Calculated properties

AK13 run on Li2AlBSe4 [I-4, tetragonal] finished: average electron effective mass = 1.79 mₑ
mBEEF run on Ge2Bi2STe4 [R3m, rhombohedral] finished: average electron effective mass = 0.23 mₑ
PBEsol run on CsYTeSe [R3m, rhombohedral] finished: average electron effective mass = 0.49 mₑ
N12-SX run on Rb4HClBr2 [P2/m] (remark: doubtful) finished: average electron effective mass = 1.28 mₑ
r2SCAN run on BaMg3S4 [P63/mmc] finished: average electron effective mass = 0.99 mₑ
r2SCAN run on AlIn3GeO8 [Cm, monoclinic] finished: average electron effective mass = 0.26 mₑ
PBEsol run on Al2PBi [I-42d, tetragonal] finished: average electron effective mass = 0.32 mₑ
HSE06 run on Pb2Ge3SeTe4 [Imm2, orthorhombic] finished: average electron effective mass = 0.18 mₑ
r2SCAN run on Pb2CdTeO6 [Fm-3m, cubic] finished: average electron effective mass = 0.36 mₑ
PBEsol+D3(BJ) run on Mg4SSe2Te [R3m] finished: average electron effective mass = 0.20 mₑ
PBEsol run on ZnGa2SSe3 [P1] finished: average electron effective mass = 0.15 mₑ
PBEsol run on In5Ga2P7 [R3m, rhombohedral] finished: average electron effective mass = 0.07 mₑ
r2SCAN run on Rb4PdPtSe4 [C2/m, monoclinic] finished: average electron effective mass = 0.67 mₑ
TASK run on SrSnSe2 [Cm] finished: average electron effective mass = 0.21 mₑ
LDA run on CsAgSn2O3 [C2, monoclinic] finished: average electron effective mass = 0.63 mₑ
r2SCAN run on Fr4ZnAs2 [R-3m, rhombohedral] finished: average electron effective mass = 0.22 mₑ
r2SCAN run on Ba3Sn2O7 [Cmmm] finished: average electron effective mass = 0.32 mₑ
mBEEF run on GaY4N5 [Imm2] finished: average electron effective mass = 0.36 mₑ
r2SCAN run on CaTlO6Cl [P312, trigonal] finished: average electron effective mass = 0.45 mₑ
PBEsol+D3 run on AuAlSeS [P-1] finished: average electron effective mass = 0.23 mₑ
PBEsol run on LiScNiSi [F-43m] finished: average electron effective mass = 0.93 mₑ
HSE06 run on NaLi2Tl2Br5 [Cm, monoclinic] finished: average electron effective mass = 0.65 mₑ
revTPSS run on SrAl2S4 (strontium thioaluminate) [I422, tetragonal] (remark: doubtful) finished: average electron effective mass = 0.48 mₑ
r2SCAN run on NaLi2H3I2ClBr3 [P1, triclinic] finished: average electron effective mass = 0.54 mₑ